First-principles data

Calculations on Ta2NbW13 in Amm2, #38 with r²SCAN yield a density of states within about 0.4 eV of the Fermi energy of 0.370 states/eV per atom and a ΔH_mix relative to Ta3W13 (Amm2) and Nb3W13 (Amm2) of -1.792 meV atom⁻¹.
With r²SCAN, we obtain for Sc on the Y site in a sheet of Y2CI2 (1 in every 14 substituted) a cell length a of 3.863 Å, an out-of-plane distance between the outermost atoms of 6.968 Å, a ⟨d⟩ from the doped site to its 3 NNs of 2.462 Å and a ΔA_atom/A_atom of -0.714 %.
Calculations on a neutral Al interstitial in barium aluminum sulfide (BaAl2S4) in P4/nbm, #125 (supercell size: 28 atoms) with HSE yield a largest displacement of a host atom of 0.304 Å.
With r2SCAN+rVV10, we obtain for Mo on the Co site in PtCoO2 in R-3m, #166 (1 in every 7 substituted) (remark: doubtful: it includes the strain energy of another functional's geometry) an energy of substitution of 0.54 eV.
With PBEsol+SOC, we obtain for a (001) film of Fe4Al3 (about 10 Å thick ({100} on the underlying cubic axes), with Si for the outermost Al) a density of states within about 0.2 eV of the Fermi energy of 0.595 states/eV per atom, a maximum atom-resolved spin moment of 2.049 μB and a magnitude of the largest atomic orbital magnetic moment of 0.053 μB.
Calculations on Si on the In site in rock-salt indium monophosphide in Fm-3m, #225 (1 in every 16 substituted) with GGA-PBEsol yield a density of states within about 0.4 eV of the Fermi energy of 0.483 states/eV per atom.
Calculations on Ag on the Mn site in MnAl12 in Im-3, #204 (1 in every 4 substituted) with r²SCAN yield a cell length a of 7.460 Å, a ⟨d⟩ from the doped site to its 12 NNs of 2.787 Å and a ΔV/V (per-atom volumes) of 1.845 %.
With HSE, we obtain for the (010) surface of NbPtGe in P21/m (3.9 Å film) a work function φ of 4.55 eV.